Simulation summary

Compound	Space group	System	Theory	Remark	Result
monoclinic (P21/c) ZrO2 with N on 3.12% of the anion sites and Cl on 3.12% of the anion sites	-	stress-free, Zr32O60N2Cl2 cell	r²SCAN+rVV10	-	average clamped static dielectric constant 20.4; smallest principal value of εr^S (static) 17.0; median principal value of the static relative permittivity tensor, constant strain 21.3; largest principal static εr at constant strain 22.9
corundum (Al2O3)	-	N incorporated on the O sublattice (N_O), net spin 1 μB at charge +2 and 0 μB at charge +1	r²SCAN	the spin is unsure	ΔQ in the one-dimensional configuration coordinate diagram (+2/+1) 1.72 amu^½ Å; ΔR_max between charge states +2 and +1 0.29 Å
interstitial H near the interface of ZrO2/SiO2 on Si(001)	-	0.4 Å into the amorphous ZrO2 from interface 2, the first interface of SiO2 with ZrO2, bonded to 1 O at charge +1, bonded to 2 Zr at charge -1	TASK	one site in one model; includes a wider rearrangement of the stack; the H stays a proton, with its electrons on the stack's own atoms; its depth differs with its charge; the same calculation in HSE06 missed its lab check	effective correlation energy U (negative for negative-U behavior), charge state 0 -2.27 eV
hexagonal La2O3	-	Si-vacancy pair (Si_La–V_O), charge +1, on the O site with 4 La at 2.37 to 2.45 Å	r²SCAN	such values missed their lab check	ΔEB(O 1s) w.r.t. perfect bulk (initial-state approx., 1 atom, 2.1 Å from defect center) 0.66 eV; mean initial-state O 1s binding energy shift of 2 atoms at 2.5 Å from the defect centre, relative to the pristine crystal 0.49 eV; oxygen 1s initial-state chemical shift in binding energy, referenced to the perfect lattice and averaged over the 2 atoms in the lower-valued of 2 distinct sets lying 3.3 Å from the centre of the defect -0.23 eV; oxygen 1s initial-state chemical shift in binding energy, referenced to the perfect lattice and averaged over the 2 atoms in the higher-valued of 2 distinct sets lying 3.3 Å from the centre of the defect 0.19 eV; ΔEB(O 1s) w.r.t. perfect bulk (initial-state approx., 1 atom, 3.8 Å from defect center) 0.23 eV; ΔEB(O 1s) w.r.t. perfect bulk (initial-state approx., 1 atom, 4.5 Å from defect center) -0.25 eV
amorphous GeSe2	-	reaction Ge-Se + H2S → Ge-SH + H-Se of one molecule with one Ge-Se bond, at one 2.44 Å bond picked for a low transition state, with the attacked Ge bonded to 2 Se, and the leaving Se to 2 Ge at an angle of 94° to the bond	r²SCAN+rVV10	a learned potential made the glass	ZPVE contribution to the reactant-complex energy (w.r.t. the infinitely separated molecule and glass) 0.07 eV
WC	P-6m2	Rh migration by the vacancy mechanism, on C's site, paired with a vacancy of C	r²SCAN	-	net Bader charge of the Rh atom in the transition state -0.53 e; magnetic moment of Rh at the transition state 0 μ_B; transition-state relaxation volume 14.4 Å³; minimum Rh-C distance at the transition state 2.09 Å; minimum Rh-W distance at the transition state 2.24 Å
cubic RuSi	Pm-3m, #221	La incorporated on the Si sublattice (La_Si), rich limits set by the pure elements or spontaneous vacancies, ignoring other compounds	PBEsol on r²SCAN geometries	not checked against measurements	solution energy of La under Ru-rich conditions, relative to bulk La 2.29 eV; solution energy of La under Si-rich conditions, relative to bulk La 3.21 eV
amorphous gallium zinc oxide with an atomic Ga:Zn ratio of 2:1	-	Zn atom (bonded to 4 O at 1.91 to 2.09 Å) (the lower in coupling of 2 such), defect-free, quenched sample 3	LAK on r²SCAN geometries	such values missed their lab check; a learned potential made the glass	⁶⁷Zn quadrupolar coupling constant C_Q -25.0 MHz
amorphous indium gallium oxide with an atomic In:Ga ratio of 1:5	-	Ga atom (bonded to 4 O; 3.00 Å from the defect) at interstitial H (charge -1; as H on metal; nearest metals Ga at 1.5 Å, Ga at 3.0 Å, Ga at 3.0 Å, Ga at 3.2 Å and Ga at 3.3 Å)	r²SCAN	not checked against measurements; a learned potential made the glass; usually not the lowest form at this charge; without the cell's charged background, about 0.2 eV higher per unit of positive charge; with the core hole its sign may differ	initial-state gallium 1s core-electron binding energy minus its mean value in the film without defects 0.40 eV; initial-state contribution to the Ga 1s binding energy shift, referenced to the same atom with no defect present -0.08 eV
(2×1) phase of H-covered Ge(001)	-	reaction GeH3SiH3(g) + H* → GeH3* + SiH4(g) (exchange with a surface group; the molecule's Ge atom gives one of its own H atoms to the leaving group, and takes the surface's) at a surface Ge atom, 2.56 nm² cell	RPBE//r²SCAN+rVV10	not checked against measurements	adsorption energy before reaction (negative if bound) 0.37 eV; reaction energy ΔE, separated reactants → separated products -0.22 eV; energy change from separated reactants to products still adsorbed on the surface -0.04 eV; desorption energy E_des (gaseous product) -0.18 eV
bare NiSi(010), in the setting Pnma, whose b is the shortest axis	-	N atom (bonded to 2 C and Zr; one of 2 alike) of intact adsorbed Zr(NEtMe)4, coverage 0.44 per nm²	RPBE ΔSCF on r²SCAN+rVV10 geometries	its lab check passed, but had no case like this; the thin slab distorts; the surface is metastable, as it has a lower form; partly dissociated, with a bond stretched by over 18%	N 1s core-level binding energy relative to EF (calibrated against one experimental peak) 397.98 eV
rhombohedral BaTiO3	-	interstitial Cr (Cr_i)	DD-RSH-CAM	a lower state may be missing; less sure for a partly filled d or f shell; this method missed its lab check	(2+/0) CTL above the VBM 4.04 eV; (2+/0) CTL below the CBM 1.15 eV
cleavage of Al(C2H5)Cl* into Al(C2H5)* and Cl* on Al/Cu-terminated η2-CuAl(001) (setting with b shortest and a longest)	-	-	RPBE//rev-vdW-DF2	this method puts whole depositions too far uphill	surface reaction energy ΔE, each adsorbate in its own cell -0.05 eV
single silver adatom on copper (110) subjected to 1.5% in-plane biaxial compression	-	-	RPBE	the same calculation in r2SCAN+rVV10 missed its lab check on metal adatoms	Ead, free-atom reference (negative for exothermic adsorption) -2.051 eV
solid Cr(C5H7O3)3 (C5H7O3 has SMILES COC(=O)C=C(C)[O-])	-	molecular crystal, space group P-1, 2 formula units per primitive cell, hypothetical packing copied from the Al analogue	rev-vdW-DF2	-	D_calc 1.461 g cm⁻³; lowest zone-centre optical phonon wavenumber 26 1/cm
aqueous cleavage of the In-O bond of In(OH)2(H2O)-OSn(OH)3 (a cluster model of an oxide of In, Ga, Zn or Sn, such as IGZO or ITO) by HCl	-	3 further explicit waters, etchant at 1 mol/L, its parts already together, a path on which the metal first binds the new group	ωB97M-V/C-PCM//B3LYP-D4	this method missed its lab check; includes the metal's uptake of water; the metal may hold too few waters; forms with a further bridge, which can be much lower, were left out	Gibbs energy of activation Δ‡G for TS1 measured from the isolated reactants (formation of the In-Cl bond, 25 °C) -128.1 kJ mol⁻¹; G_rel(TS2) at 25 °C (In–O bond rupture, isolated reactants = 0) -132.7 kJ mol⁻¹; ΔGPC relative to isolated reactants (T = 25 °C) -149.0 kJ mol⁻¹
gas-phase protolytic ligand exchange between SnCl4 and (CH3)2NNH2 forming Sn(CH3N(CH3)NH)Cl3 and HCl	-	-	ωB97X-D3(BJ)	-	new Sn–N bond length in the first product 1.98 Å; Mayer bond index for the Sn-N bond formed in the first product 1.04; Hirshfeld charge of Sn in the first product 0.59 e; H-Cl distance (new bond, second product) 1.28 Å; Mayer bond order of the new H-Cl bond in the second product 0.99
a bilayer of GaSe-type Ga2SSe (Se-Ga-Ga-S from the bottom) on SnS2 midway between AbC AbbA and AbC BccB stacking	-	sites lettered from the bottom, anions in capitals, strained to a common lattice	HSE06-D3(BJ) on r²SCAN+rVV10 geometries	not checked against measurements; sensitive to the layer spacing, which this method didn't relax	energy relative to AbC AbbA stacking 22.88 meV per unit cell
baddeleyite-type HfO2	-	S-vacancy pair (S_O–V_O), on the O site with 3 Hf neighbours at a mean 2.08 Å and the O site with 3 Hf neighbours at a mean 2.08 Å, net spin 1 μB at charge +3 and 0 μB at charge +2, in a metastable form at charge +2	HISS	it has rearranged away from the named sites; one charge is never the lowest (negative U)	ΔQ in the one-dimensional configuration coordinate diagram (+3/+2) 2.93 amu^½ Å; ΔR_max between charge states +3 and +2 0.26 Å
bare Ir(111)	-	C atom (in C2CoNO3; bonded to O and Co) of reacted Co(CO)3(NO) (split into C2CoNO3 (on Ir) and CO (on Ir)), coverage 0.98 per nm²	r²SCAN ΔSCF on r²SCAN+rVV10 geometries	not checked against measurements; other products may be lower	C 1s BE shift (adsorbate-free surface WF added, ref. C bound to O and Co in Co(CO)3(NO) gas) -2.72 eV; initial-state part of the C 1s shift (relative to C bonded to O and Co in gaseous Co(CO)3(NO), after adding the adsorbate-free surface's work function) 0.05 eV; final-state (screening) part of the C 1s shift (relative to C bonded to O and Co in gaseous Co(CO)3(NO), after adding the adsorbate-free surface's work function) -2.77 eV
polar orthorhombic (Pca21) Hf0.5Zr0.5O2 with Sc on 3.12% of the cation sites and H on 1.56% of the anion sites	-	stress-free, one quasi-random Zr16Hf15ScO63H cell	r²SCAN+rVV10	-	effective coordination number of O 3.4; d_mean(O), bond length 2.137 Å; effective coordination number of H 3.0; d_mean(H), bond length 2.182 Å
amorphous indium gallium oxide with an atomic In:Ga ratio of 1:1	-	H atom (neighbours In at 1.77 Å (which has 4 O), In at 1.91 Å (5 O); nearest O at 2.34 and 2.67 Å) at an O vacancy with one H 3.4 Å away (charge 0; as H on metal; the missing O was bonded to 3 In and 1 Ga; the metals nearest to the vacant site are In at 1.6 Å, Ga at 2.2 Å, In at 2.3 Å, In at 3.3 Å and Ga at 3.6 Å)	r²SCAN	a learned potential made the glass; this form is never the stable one in HSE06	l = 0 component of the spin population in the atom's PAW augmentation sphere 0.004 electrons
additional Br atom in a-TaN	-	mean over cells, most stable site half filled in equilibrium with ideal Br2 gas	r²SCAN	not checked against measurements; a site's energy may be too low, if the glass itself settled; a most stable site has a host atom moved to another place, and a lower one may have been missed; a cell of the glass isn't fully settled; a learned potential made the glass	lg(p_gas/bar) at 25 °C 17.0; lg(p_gas/bar) at 100 °C 15.5; lg(p_gas/bar) at 400 °C 12.7
amorphous indium zinc oxide with an atomic In:Zn ratio of 1:1	-	O atom (bonded to 2 In and 2 Zn at 1.88 to 2.26 Å), defect-free, quenched sample 7	LAK on r²SCAN geometries	such values missed their lab check; a learned potential made the glass	NQCC C_Q for ¹⁷O 2.12 MHz